Calculated properties

| Crystal | Symmetry | Method | Remark | Enthalpy of mixing ΔH_mix from the I4/m end members Ga2SbSe4 and Ga2SbTe4 [meV per atom] |
|---|---|---|---|---|
| Ga2SbTe3Se | Cm | DFT-LDA | doubtful: it includes the strain energy of another functional's geometry | -0.884 |